Calculated properties

MACE-MPA-0 (machine-learned potential) gives InAl$_4$Sb$_5$ (No. 160) a minimum optical phonon frequency ω$_{min}$ at the Γ point (imaginary modes negative) of 31.15 cm^-1. MACE-MPA-0 (machine-learned potential) gives GaAlN$_2$ (No. 156) a minimum optical phonon frequency ω$_{min}$ at the Γ point (imaginary modes negative) of 173.3 cm^-1. PET-OMAD-S (machine-learned potential) gives TaSiC$_2$ (No. 160) a minimum optical phonon frequency ω$_{min}$ at the Γ point (imaginary modes negative) of 139.7 cm^-1. DFT-r2SCAN predicts that Cs2CuAlI6 (Fm-3m) has a minimum optical phonon frequency ω$_{min}$ at the Γ point (imaginary modes negative) of -52.02 cm^-1. GFN1-xTB (tight binding) predicts that WZ indium phosphide has a minimum optical phonon frequency ω$_{min}$ at the Γ point (imaginary modes negative) of 46.32 cm^-1. DFT-r2SCAN predicts that MgZnTe$_2$ (No. 156) has a minimum optical phonon frequency ω$_{min}$ at the Γ point (imaginary modes negative) of 41.35 cm^-1. DFT (LDA) predicts that calcium nitride hydride (No. 164) (applied [11$\bar{2}$0]–[1$\bar{1}$00] shear of +4.5%) has a minimum optical phonon frequency ω$_{min}$ at the Γ point (imaginary modes negative) of 187.1 cm^-1. MACE-MPA-0 (machine-learned potential) gives ScGeSe$_2$I (No. 119) a minimum optical phonon frequency ω$_{min}$ at the Γ point (imaginary modes negative) of -42.31 cm^-1.